First-principles data

Calculations on the 102 O atoms in In-Ga-Zn oxide (amorphous, 3:2:1 metal atomic ratio) (quenched, defect-free, sample ID 5) with HSE06 on r²SCAN geometries (remark: such values missed their lab check; a learned potential made the glass) yield a mean size of the quadrupole coupling C_Q of ¹⁷O (over all) of 3.78 MHz, a mean size of the quadrupole coupling C_Q of ¹⁷O (over the 48 bonded to 3 metals) of 5.00 MHz, a mean size of the quadrupole coupling C_Q of ¹⁷O (over the 51 bonded to 4 metals) of 2.69 MHz and a mean size of the quadrupole coupling C_Q of ¹⁷O (over the 3 bonded to 5 metals) of 2.61 MHz.